Simulation summary

According to DFT (PBEsol), the step along [1-11] on the (110) surface of MoSi2 (C11b structure, unreconstructed, one layer high, from the vicinal (3 2 -1) surface with terraces 9.8 Å wide, second lowest-energy edge termination in PBEsol at midway chemical potentials, whose least coordinated atom is Si with 5 neighbours, with 1 more Si atom per period than the crystal and its terraces would have) has a reduction in step energy per period due to relaxation of 103 meV, an excess broken bonds over the flat terrace per repeat unit of the step edge (bond length ≤ 3.13 Å) of 4, a periodicity L along the step direction of 4.52 Å and a height difference between adjacent terraces of 2.26 Å.

At the DD-RSH-CAM level, an Auᵢ center in B1 MgO (remark: a further charge may be stable; a lower state may be missing; the guest may have taken a host atom's site; this method missed its lab check) shows a lowest stable charge state of -1 e.

At the rev-vdW-DF2//r2SCAN+rVV10 level, tetrakis(tert-butoxo)hafnium adsorbed on a full inhibitor layer of bis(dimethylamino)dimethylsilane (bound by SiMe2(NMe2)2 + H* → SiC4H12N* + C2H7N; 2.1 per nm²), less one molecule per cell, on amorphous SiO₂ film surface with an areal OH density of 4.1/nm² (1.45 nm² of surface per supercell) (remark: not checked against measurements; crowded by its periodic images; one patch of a glass that a learned potential made; the reference layer relaxed to a lower form; the slab has a lower form) shows an adsorption energy for molecular (undissociated) adsorption, negative if favourable of -0.90 eV.

According to PBE0-D3(BJ)//ωB97X-D3(BJ), the prereactive complex in the gas-phase abstraction reaction of MoO₂F₂ with CH₃ forming MoO₂F and CH₃F (in the doublet electronic state) (remark: not checked against measurements) has an enthalpy minus the summed enthalpies of the isolated reactants, all at 298 K of -9.3 kJ mol⁻¹.

According to DFT (r2SCAN), Si3Ge (P-4m2) with In on 12.5% of the Ge sites (1.5×10²¹ cm⁻³) (ordered alloy, periodic array of neutral dopants, at the undoped r2SCAN lattice, no spin-orbit coupling) (remark: the same calculation in HSE06 missed its lab check) has a theoretical change in Eg on adding as many holes to the undoped host in jellium of 0.032 eV, an optical effective mass of the undoped host with the same number of holes in a jellium background of 0.376 m_0 and an unscreened intraband plasma energy ħω_p of the undoped host cell charged with an equal number of holes in jellium of 2.35 eV.

At the transition-state theory on rev-vdW-DF2//r2SCAN+rVV10 level, the reaction HfCl4 → HfCl3* + Cl* (dissociative adsorption) on pristine α-Al₂O₃(0001) (slab model with a 1.37 nm² lateral cell) (remark: r2SCAN+rVV10 missed its lab check on barriers) shows a log₁₀ of the first-order rate constant for reaction from the adsorbed state, in s⁻¹, at 100 °C of 8.9, a log₁₀ of the first-order rate constant for reaction from the adsorbed state, in s⁻¹, at 200 °C of 9.7, a log₁₀ of the first-order rate constant for reaction from the adsorbed state, in s⁻¹, at 300 °C of 10.3 and a log₁₀ of the first-order rate constant for reaction from the adsorbed state, in s⁻¹, at 400 °C of 10.7.

At the CCSD(T)//PBE0-D3(BJ) level, the gas-phase reaction Zn(vinyl)2 → ZnH(vinyl) + C2H2 (remark: not checked against measurements) shows a one-step activation enthalpy at 298 K of 235.9 kJ mol⁻¹.

At the LC-ωPBE-D3(BJ)/SMD//B3LYP-D4 level, the breaking of the Si-O bond in a cluster model of SiO₂, SiF₃-OSi(OH)F₂, on reaction with F⁻ in the aqueous phase (1 M etchant, 3 more waters treated explicitly, associative channel) (remark: this method missed its lab check; the change with temperature is unreliable) shows a decadic logarithm of the Eyring–Polanyi rate per bond in s⁻¹ at 80 °C with etchant at 1 mol dm⁻³ of 6.1.

According to DFT (r2SCAN), a Ga atom (neighbours O at 1.82, 1.87 and 1.89 Å; H at 1.58 Å; nearest metal Zn at 2.86 Å; 1.58 Å from the defect) at an O vacancy holding one H (charge 0; as H on metal; the missing O was bonded to 2 Ga and 1 Zn; nearest metals Ga at 1.6 Å, Zn at 2.1 Å, Ga at 2.3 Å, Ga at 3.1 Å and Zn at 3.1 Å) in amorphous In-Ga-Zn oxide (In:Ga:Zn = 1:2:1) (remark: a learned potential made the glass; this form is never the stable one in HSE06) has a spin-up minus spin-down s-electron count in the atomic PAW sphere of 0.003 electrons, a p component of the local spin magnetization in the PAW sphere of 0.009 electrons and a net spin of d character in the atom's projector augmented-wave sphere of 0.001 electrons.

According to PBE0-D3(BJ)/SMD//B3LYP-D4 with no outer waters, the aqueous conversion of [TiOF4]²⁻ (distorted square pyramidal, singlet) to [TiF4(OH)2]²⁻ (octahedral, singlet) (mass-balanced with liquid-phase water) (remark: not checked against measurements) has a standard Gibbs energy difference (products − reactants) at 25 °C of 17.7 kJ mol⁻¹.

At the DFT (r2SCAN) level, V_O defect in amorphous InGaZnO₄ (averaged over O sites with 1 Ga + 3 Zn neighbours) (remark: a learned potential made the glass; not checked against measurements) shows an energy offset from the mean O site, q = +2 of -0.08 eV.

According to B2GP-PLYP-D3(BJ)//ωB97X-D3(BJ), the gas-phase dissociative ionization e⁻ + PMe2(iPr) → PMe2⁺ + iPr + 2 e⁻ (remark: not checked against measurements) has a thermochemical reaction threshold ΔE(0 K) of 10.75 eV.

At the hybrid DFT (HSE06) level, wurtzite Al0.67Sc0.33N with Y on 8.33% of the cation sites (stress-free, one quasi-random Al28Sc16Y4N48 cell) shows an open-circuit longitudinal sound velocity along the c axis of 8.32 km/s.

At the r2SCAN+rVV10 level, one Rh atom on free-standing monolayer 1H-MoSe2 with O in place of one Se of the upper face (at the transition state for passing through) shows a shortest Rh–Mo interatomic distance of 2.44 Å and a distortion energy of the sheet of 4.94 eV.

At the r2SCAN molecular dynamics level, one impact of a neutral 6.8 eV Xe atom on bare Pt(111) (incident at 30° from the normal, on a line that passes 0.83 Å from Pt at the top and 1.94 Å from Pt at the top, slab at 0 K, at the moment of the greatest force on the projectile) (remark: one trajectory, not a mean) shows a force on the bombarding species of 14.7 eV/Å, an instantaneous distance of the projectile from the nearest platinum atom of 2.11 Å, a projectile depth d below the host's uppermost atom (d < 0 above it) of -1.76 Å and a kinetic energy (KE) of the impinging particle of 1.41 eV.

At the DFT (PBEsol) level, a foreign In atom on the (0001) crystal face of Ru in P6₃/mmc (In incorporated substitutionally in the Ru edge row of the close-packed B ledge (triangular riser), line density 1/(8.1 Å), unreconstructed (01-19) vicinal face, terraces of mean width 10.5 Å bounded alternately by A and B ledges) shows a vertical position with respect to the bulk-terminated step edge (positive upward) of 0.25 Å, a lateral offset from the unrelaxed step edge toward the lower terrace of 0.10 Å and a d_min(In-Ru) of 2.79 Å.